## keatite (SiO2) (P43212), Fe substituting for Si (site 1 of 2), 1 in 12
HSE06 hybrid DFT results
calculated largest energy gap near the Fermi level: 2.340 eV
calculated E_gap (HOMO-LUMO): 2.211 eV
M_tot per cell: 4 μB
highest spin moment of any atom: 3.447 μB
measured: undoped SiO2 (quartz, P3121): band gap 9.0 eV (approximate)

## trigonal GaAlTeSe (P3m1, no. 156), neutral v_Se (site 1 of 4), 48 atoms per supercell
TASK results
calculated largest energy gap near the Fermi level: 1.001 eV
calculated E_gap (HOMO-LUMO): 1.001 eV

## LiLa2FeO6 (R-3), Zr substituting for La, 1 in 8
PBE0 results
remark: not the ground state; doubtful
calculated largest energy gap near the Fermi level: 3.108 eV

## Na3CrH6 (R-3), Mn substituting for Cr, 1 in 7
r2SCAN meta-GGA results
calculated largest energy gap near the Fermi level: 1.314 eV
calculated E_gap (HOMO-LUMO): 0.948 eV

## O1-nickel dioxide (P-3m1, no. 164), Be_Ni, on 1 of 9 sublattice sites
M11 results
calculated largest energy gap near the Fermi level: 1.431 eV
calculated E_gap (HOMO-LUMO): 0.000 eV
M_tot per cell: 2 μB
highest spin moment of any atom: 0.355 μB

## tetragonal Al4CN2O (I-42m, no. 121)
DD-RSH-CAM results
calculated largest energy gap near the Fermi level: 3.796 eV
calculated E_gap (HOMO-LUMO): 3.796 eV

## triclinic antimony sulfide (P-1, no. 2), Br_S (site 1 of 6), on 1 of 24 sublattice sites
rVV10 results
calculated largest energy gap near the Fermi level: 1.050 eV
calculated E_gap (HOMO-LUMO): 0.000 eV
measured: undoped Sb2S3 (orthorhombic, Pnma): band gap 1.7 eV (300 K)

## triclinic In2CrMnO6 (P1, no. 1), neutral v_O (site 2 of 6), 30 atoms per supercell
HISS results
calculated largest energy gap near the Fermi level: 1.302 eV
calculated E_gap (HOMO-LUMO): 1.302 eV
M_tot per cell: 21 μB
highest spin moment of any atom: 4.198 μB